Calculated properties

According to DFT-r2SCAN, a two-dimensional crystal of MgSn2O3 (uniaxial ε = +4% along the shortest lattice translation) has an EA of 2.4 eV.
At the DFT (LDA) level, a sheet of Pt2SSe3 (-1% biaxial strain in its plane) (remark: doubtful) shows an EA of 4.2 eV.
According to DFT-HSE06, a two-dimensional crystal of ZrPtS2Se2 (remark: doubtful) has an EA of 4.8 eV.
At the DFT-r2SCAN level, a two-dimensional crystal of Cu2ReBr6 shows an EA of 4.9 eV.
At the DFT-r2SCAN level, a sheet of MoSTe (remark: doubtful) shows an EA of 4.8 eV.
According to WC, a two-dimensional crystal of Sb2SeTe2 (remark: doubtful) has an EA of 4.2 eV.
According to DFT-HSE06, a sheet of Bi2Se3 has an EA of 5.0 eV.
At the PBE0@PBE level, a two-dimensional crystal of AgBP2S6 (under an in-plane biaxial strain of +1.5%) shows an EA of 3.9 eV.
According to HSE06@PBE, a two-dimensional crystal of Bi2InSbS6 (remark: doubtful) has an EA of 4.6 eV.
At the DFT-PBEsol level, a sheet of BiSbS3 (+0.75% uniaxial strain in its plane, at right angles to a shortest lattice vector) (remark: doubtful) shows an EA of 5.3 eV.
At the HSE06@PBE level, a two-dimensional crystal of ordered GeTe0.5Se0.5 (remark: doubtful) shows an EA of 3.3 eV.
At the DFT-HSE06 level, a two-dimensional crystal of Sn3MgO4 (under an in-plane biaxial strain of +0.75%) (remark: doubtful) shows an EA of 1.8 eV.
According to DFT-PBE, a two-dimensional crystal of Bi2S3 (uniaxial ε = +1.5% along the shortest lattice translation) has an EA of 5.4 eV.
According to DFT-PBEsol, a two-dimensional crystal of GeP (under an in-plane biaxial strain of -1.2%) has an EA of 4.0 eV.
According to DFT-HSE06, a sheet of Zr2S3Se has an EA of 5.1 eV.
According to HSE06@PBE, a sheet of MoSeTe (-1.2% biaxial strain in its plane) (remark: doubtful) has an EA of 3.8 eV.